the reaction Cu(hfac)(vtms)* → Cu(CF3C(O)CC(CF3)O)(vtms)* + H* on Al-terminated θ-CuAl2(001) precovered with 5.5 CH3 per nm², 1.83 nm² cell, hfac: hexafluoroacetylacetonate, vtms: vinyltrimethylsilane, SiC5H12 by RPBE//rev-vdW-DF2 (remark: the surface itself rearranges; the layer rearranges into a higher form than its reference, and a lower one may exist; it may split as it lands; the reactant is unbound in this method, so this means little) => forward activation barrier from the adsorbed reactant 2.11 eV
hydroxylated monoclinic ZrO2(-111), with 2.3 terminal OH, 2.3 bridging OH and 2.3 H2O per nm², etch step *Zr + *OH + HF(g) → *Zr-F + H2O(g) (HF turning OH into H2O), 1.33 nm² cell by r2SCAN+rVV10 => change in zero-point energy upon adsorption, before reaction 0.08 eV, ZPVE term in ΔEr (sep. reactants → sep. products) -0.01 eV
Si0.5Ge0.5(100)-(2×1), with one H on each dimer atom, O atom (in C2H2F3O2; bonded to H and C) of reacted CF3COOH (turned into C2H2F3O2 (with H from the slab, on Si)), coverage 0.82 per nm² by PBEsol ΔSCF on r2SCAN+rVV10 geometries (remark: not checked against measurements; one random arrangement of the alloy; other products may be lower) => BE(O 1s) − BE(O 1s of O bonded to H and C in gaseous CF3COOH) -3.36 eV
elementary step MoO(acac)* → O* + Mo(acac)* over Mo(110), acac: acetylacetonate by RPBE//rev-vdW-DF2 (remark: the barrier may be far too high, as the path may not begin at the reactant's lowest pose) => forward activation barrier from the adsorbed reactant 0.98 eV
amorphous Si2N2O (1.7 NH2/nm², 3.4 OH/nm², 3.4 NH/nm²), reaction O-H* + Ru(tmm)(CO)3 → O-Ru(CO)3(tmm·H)* (Ru(tmm)(CO)3 = tricarbonyl(trimethylenemethane)ruthenium) at a full inhibitor layer of (dimethylamino)trimethylsilane (bound by SiMe3(NMe2) + H* → SiC3H9* + C2H7N; 2.5 per nm²), 1.18 nm² cell, gas at 10 Pa by transition-state theory on optB88-vdW//r2SCAN+rVV10 (remark: not checked against measurements; from a constrained structure, not a true saddle; its edge-sharing tetrahedra may be unusually reactive; one patch of a glass that a learned potential made; the slab has a lower form; with estimated vibrations) => log k (base 10, k in s⁻¹) for the surface reaction from the adsorbed state at 250 °C -23.9
gas-phase reaction AlMeCl2(py) → AlMeCl2 + pyridine, py: pyridine by ωB97M-V//PBE0-D3(BJ) (remark: this method missed its lab check) => BDE at 298 K 145.5 kJ/mol, ΔG (298 K, 1 bar) 96 kJ/mol, ΔG (500 K, 1 bar) 61 kJ/mol, ΔG (700 K, 1 bar) 27 kJ/mol
gas-phase ion-pair formation e⁻ + ZrCl3(SMe) → ZrCl3⁺ + SMe⁻ + e⁻ by B2GP-PLYP-D3(BJ)//ωB97X-D3(BJ) (remark: not checked against measurements) => 0 K thermochemical threshold energy 9.79 eV
N2O adsorbed on Ru(0001) precovered with 1.3 dmpd per nm², 1.59 nm² cell, dmpd: 2,4-dimethylpentadienyl by rev-vdW-DF2 => shortest interfacial N–Ru bond, adsorbate N to surface Ru 1.99 Å, shortest interfacial O–Ru bond, adsorbate O to surface Ru 2.09 Å, length of the N–N bond in the adsorbed state 1.38 Å, d(N–O) in the adsorbate 1.38 Å
atomic oxygen occupying a subsurface interstice of aluminum/cobalt-terminated CoAl(110), the most weakly bound atom of an adsorbed layer of 10.3 O atoms/nm² (7 per cell), with the others left on the surface, most stable site 2.15 to 4.3 Å deep by rev-vdW-DF2 (remark: magnetic, but relaxed without spin) => lowest of three vibrational eigenfrequencies with only the O atom free to move 346 1/cm, O vibrational frequency (second highest of three modes, frozen lattice) 398 1/cm, highest of the three vibrational frequencies of O (host atoms fixed) 638 1/cm
amorphous In-Ga-Zn oxide (In:Ga:Zn = 3:1:2), Zn atom (bonded to 4 O; 3.77 Å from the defect) at interstitial H (charge +1; as a hydroxyl; nearest metals Zn at 2.2 Å, Ga at 2.5 Å, Ga at 2.8 Å, Zn at 2.8 Å and In at 3.0 Å) by LAK on r2SCAN geometries (remark: such values missed their lab check; a learned potential made the glass; the sign means little, as η is near 1) => ⁶⁷Zn C_Q 18.1 MHz
Ir/Ir(111), single adatom at a B-type step with alternating Ir and Cu edge atoms by transition-state theory on PBEsol with r2SCAN+rVV10's prefactor (remark: the same calculation in r2SCAN+rVV10 missed its lab check on barriers; the adatom is metastable, as it's lower once it enters or rearranges the surface; the added element's arrangement is assumed; the prefactor is assumed, and may be tenfold off) => interlayer mass-transport rate per path, exchange mechanism, downward, at 25 °C 260 s⁻¹, interlayer mass-transport rate per path, exchange mechanism, downward, at 100 °C 27000 s⁻¹, interlayer mass-transport rate per path, exchange mechanism, downward, at 250 °C 5.1e+06 s⁻¹, interlayer mass-transport rate per path, exchange mechanism, downward, at 400 °C 9.4e+07 s⁻¹
wurtzite GaN with Lu on 25% of the cation sites, stress-free, one quasi-random Ga36Lu12N48 cell, single domain by LDA (remark: the same calculation in r2SCAN+rVV10 missed its lab check) => d33 piezoelectric coefficient 9.9 pm/V, d31 piezoelectric coefficient -4.2 pm/V, d15 piezoelectric coefficient -4.0 pm/V, substrate-clamped piezoelectric response d33,f along c 5.95 pm/V